| compound | symmetry | case | functional | remark | result |
|---|---|---|---|---|---|
| fluorinated β-Ga2O3(010), with 11.6 F per nm² | - | ligand transfer F* + AlCl(CH3)2 → Cl* + AlF(CH3)2, which hands Cl to a top Ga atom (originally bonded to 3 F and 2 O), 1.37 nm² cell | rev-vdW-DF2//r2SCAN+rVV10 | r2SCAN+rVV10 missed its lab check on barriers; a higher saddle may lie on the way; a lower path may exist; a more strongly bound state lies off this path; the ligand ends on another atom; the surface is metastable, as it has a lower form | overall energy barrier, desorption included (largest energy rise from any state to any later state) 1.41 eV |
| niobium carbide | Fm-3m | Pt diffusion via vacancies, on C's site, paired with a vacancy of C | PBEsol on r2SCAN geometries | the same calculation in r2SCAN missed its lab check; the ideal crystal is unstable in this method | Q at fixed vacancy concentration 3.05 eV |
| an S vacancy with added 2 H near the interface of amorphous HfO2 on monolayer MoS2 | - | 1.5 Å into the monolayer MoS2 from interface 1 | HSE06+D3(BJ) | one site in one model; its depth differs with its charge; not checked against measurements | −ΔE for the capture of 2 free H atoms, with q = 0 before and after capture 6.39 eV; binding energy (positive if bound) relative to 2 free H atoms (Fermi level at the CBM of monolayer MoS2) 5.58 eV |
| atomic Cl on Cl-precovered (6.6 nm⁻²) Al/Co-terminated CoAl(110) | - | 0.91 nm² cell | rev-vdW-DF2 | - | Bader net charge Q_ads -0.61 e; adsorbate-induced work function change 0.06 eV; highest harmonic vibrational frequency of the adsorbate 232 cm-1 |
| Ca-substituted wurtzite ZnS (41.7% cation-site substitution) | - | stress-free, one quasi-random Zn28Ca20S48 cell | DFT-PBEsol | not checked against measurements | k_t² 17.8 % |
| rutile (titanium dioxide) | - | F_O defect, net spin 0 μB at charge +1 and 1 μB at charge 0 | DFT-HSE06 | depends on the cell's size; such energies were too low in their lab check | E_opt (vertical), electron photoionization to the conduction band from charge 0 1.36 eV |
| the gas-phase ligand exchange Co(CH2CHCH2)(CO)3 + AlH(CH3)2 → CoH(CO)3 + Al(CH2CHCH2)(CH3)2 | - | - | ωB97X-D3(BJ) | - | new Co–H bond length in the first product 1.50 angstrom; Mayer bond order between the newly bonded Co and H atoms in the first product 0.70; Hirshfeld atomic charge of cobalt in product 1 -0.07 e; r(Al–C) for the bond formed in the second product 2.00 angstrom; Mayer bond order of the new Al-C bond in the second product 1.48; Hirshfeld partial charge q(Al) in the second product 0.49 e |
| monoclinic HfO2 | P21/c | Ba on Hf's site next to a vacancy of O, charge +1, spin 1/2, on the O site with 3 Hf at a mean 2.08 Å, about C1 symmetry, nucleus: Hf with 7 O at 2.05 to 2.19 Å, 2.07 Å from the atom with the most spin | r2SCAN on HSE06 geometries | this charge is never the stable one; the isotropic part lacks core polarization | isotropic hyperfine coupling constant of ¹⁷⁷Hf -24.2 MHz; dipolar ¹⁷⁷Hf hyperfine coupling constant T (A∥ = a_iso + 2T) 0.55 MHz |
| bare ZrN(100) | - | ordered monolayer of the thiol C8H18S (R-SH → RS* + ½ H2, R = octyl), 3.82 molecules per nm², 2 per cell | optB88-vdW on rev-vdW-DF2 geometries | not checked against measurements | ΔE_rxn per molecule (vs uncoated surface + gas, negative if favourable) -2.87 eV |
| V_As near the Al2O3/In0.5Ga0.5As(110) interface | - | 7.1 Å into the In0.5Ga0.5As from interface 1, the upper (110) face of In0.5Ga0.5As against Al2O3, at a site bonded to 2 Ga + 2 In, Fermi level at the VBM of In0.5Ga0.5As, against grey As | DFT-HSE06 | one site in one model; includes a wider rearrangement of the stack; not checked against measurements | E^f (q = -2) 4.48 eV; E^f (q = -3) 5.50 eV |
| gas-phase reaction [Cd(OEt)2]2 → 2 Cd(OEt)2 | - | - | a collision-limit estimate on PBE0-D3(BJ) | not checked against measurements | maximum possible log10 k∞ at 200 °C, k∞ in s⁻¹ 2.8 |
| (111) surface of CaF2 | - | ligand transfer F* + Hacac → acac* + HF, which hands acac to a top Ca atom (originally bonded to 7 F), 1.52 nm² cell | RPBE//r2SCAN+rVV10 | r2SCAN+rVV10 missed its lab check on barriers; a lower path may exist | activation barrier relative to the adsorbed state 0.80 eV; saddle-point energy relative to the separated reactants 0.96 eV; barrier for the reverse step, starting from the adsorbed products -0.01 eV; overall energy barrier, desorption included (largest energy rise from any state to any later state) 1.27 eV |
| excess Li atom in non-crystalline Ru50Ti50 | - | relaxed from the largest voids, mean over sites | RPBE on r2SCAN geometries | not checked against measurements; a learned potential made the glass | insertion energy relative to bulk Li 0.58 eV |
| gaseous Mo(NMe2)4 | - | name: tetrakis(dimethylamido)molybdenum | binary-encounter-Bethe (BEB) theory on G0W0 levels//ωB97X-D3(BJ) | not checked against measurements | 50 eV total electron ionisation (EI) cross-section 42.2 Å²; 70 eV total electron ionisation (EI) cross-section 44.0 Å²; 100 eV total electron ionisation (EI) cross-section 42.4 Å²; 200 eV total electron ionisation (EI) cross-section 33.3 Å²; 500 eV total electron ionisation (EI) cross-section 19.4 Å²; 1000 eV total electron ionisation (EI) cross-section 11.7 Å² |
| clean (110) surface of GaAs | - | reaction Zn(C2H5)2(g) → ZnC2H5* + C2H5* (dissociative adsorption; ZnC2H5 goes to the As atom and C2H5 to the Ga atom) at two top atoms that face each other across a trough (bare Ga and bare As), 1.35 nm² cell | rev-vdW-DF2//r2SCAN+rVV10 | r2SCAN+rVV10 missed its lab check on barriers | activation barrier relative to the adsorbed state 0.10 eV; ΔETS with reactants at infinite separation as reference -0.61 eV; reverse barrier height Eb,rev 0.22 eV; Ea,overall (largest energy increase from any state to a later one) 0.10 eV |
| alpha-quartz silica | - | B_Si-Cu_i, net spin 1 μB at charge -1 and 0 μB at charge -2, in a metastable form at charge -2 | DFT-r2SCAN | one charge is never the lowest (negative U); such values missed their lab check | free-to-bound emission linewidth at 0 K (hole capture in charge state -2) 0.64 eV |
| low-density amorphous structure of InGaZnO4 at 5.24 grams per cubic centimetre | - | In atom (with a share of the trapped electrons; neighbours O at 2.09, 2.19, 2.21 and 2.57 Å; nearest metal In at 2.74 Å; 1.56 Å from the defect) at an O vacancy with one H 3.9 Å away (charge -1; as H on metal; the missing O was bonded to 2 In and 1 Ga; the metals nearest to the vacant site are In at 1.6 Å, In at 2.0 Å, In at 2.9 Å, In at 3.5 Å and Ga at 3.5 Å) | DFT-r2SCAN | such values missed their lab check, which had only other elements; a learned potential made the glass; metals trap two of the electrons, and in HSE06 such forms are almost never as stable as charge +1 | C_Q (e²qQ/h) of ¹¹⁵In -348 MHz; quadrupolar asymmetry 0.09 |
| clean RuAl(110) | - | Ru atom (bonded to 4 C, and to 2 Ru and 2 Al of the surface) of intact adsorbed (benzene)(1,3-cyclohexadiene)ruthenium, coverage 1.00 per nm² | r2SCAN ΔSCF on r2SCAN+rVV10 geometries | its lab check passed, but had no case like this; partly dissociated, with a bond stretched by over 18%; at best metastable, as a reacted form is lower; less sure for a transition metal in a compound | ΔBE(Ru 3d5/2) vs. the substrate peak 0.78 eV; initial-state Ru 3d5/2 chemical shift referenced to the substrate signal 0.82 eV; final-state contribution to the Ru 3d5/2 core-level shift relative to the substrate peak -0.04 eV |
| Mg3CdTe4 | P-43m | Sn on Mg's site, an ordered alloy | DD-RSH-CAM | - | spectral width of the emission at T = 300 K (e⁻ capture, initial q = +1) 0.34 eV |
| the gas-phase protolysis GaF3 + CH3CH(CH3)OH → Ga(CH3CH(CH3)O)F2 + HF | - | - | collision-limit rate theory on r2SCAN-D4//ωB97X-D3(BJ) | the same calculation in ωB97M-V missed its lab check on rates; no saddle was found, and the real rate may be far lower; the pair may be trapped as a complex | log10 rate constant (upper bound, cm3 molecule-1 s-1, 100 °C, high-P limit) -12.3; log10 rate constant (upper bound, cm3 molecule-1 s-1, 200 °C, high-P limit) -12.0; log10 rate constant (upper bound, cm3 molecule-1 s-1, 300 °C, high-P limit) -11.8; log10 rate constant (upper bound, cm3 molecule-1 s-1, 400 °C, high-P limit) -11.6 |
| amorphous indium gallium zinc oxide with an atomic ratio of In:Ga:Zn = 4:1:1 | - | O atom (neighbours Ga at 1.93 Å (which has 4 O), In at 2.11 Å (5 O), In at 2.13 Å (5 O), In at 2.24 Å (6 O)), defect-free, quenched sample 5 | HSE06 ΔSCF on r2SCAN geometries | not checked against measurements; a learned potential made the glass | XPS chemical shift ΔEb of the O 1s level relative to its mean in the defect-free film 0.97 eV |
| amorphous In-Zn oxide (In:Zn = 2:1) | - | In atom (bonded to 6 O; 3.99 Å from the defect) at an O vacancy holding one H (charge -1; as H on metal; the missing O was bonded to 3 In and 1 Zn; nearest metals In at 1.8 Å, In at 2.3 Å, Zn at 2.7 Å, In at 3.7 Å and In at 3.8 Å) | DFT-r2SCAN | such values missed their lab check, which had only other elements; a learned potential made the glass; it may ionize in a larger cell; metals trap two of the electrons, and in HSE06 such forms are almost never as stable as charge +1 | C_Q (e²qQ/h) of ¹¹⁵In 197 MHz; quadrupolar asymmetry 0.54 |
| an N vacancy with added F near the interface of Si2N2O on Si(001) | - | 0.2 Å into the Si from interface 1 | DFT-HSE06 | one site in one model | total spin magnetic moment (q = -1) 1 μB; nearest-neighbor distance of the F atom, to Si, charge state -1 1.587 angstrom; IAO partial charge on F (charge state -1) -0.53 e; highest Hirshfeld atomic spin density, on Si, q = -1 0.43 μB |
| wurtzite-phase AlN(0001) layer between two platinum (111) contacts held at the same potential | - | 8 cation planes thick, fcc Pt strained to fit the film, abrupt single-domain model, with 1/3 N removed for each outermost cation at its top interface, polarized away from the top interface | LDA on r2SCAN+rVV10 geometries | not checked against measurements; an electrode reconstructed; an electrode reconstructed in the reference capacitor; includes any change in the interface's reconstruction | energy change from the stoichiometric interface (relative to N2 at 0 K, uncorrected) 2.16 eV per N removed |